First-principles data

Task: estimate the r2SCAN+rVV10 result for a top Ga atom (originally bonded to 3 N and 2 Cl) carrying 1 HCOO (the surface has 1 Cl fewer) on GaN(0001), with three Cl for every four top Ga atoms (1.05 nm² cell) (remark: the polar slab has an unscreened field).
Answer: Bader atomic charge of Ga 1.75 e, Σq_Bader over the ligands -0.67 e, Δz of the Ga atom (positive outward) -0.17 angstrom, shortest bond distance from the Ga atom to the surface 1.92 angstrom and remaining surface coordination of the Ga atom, ligands excluded 3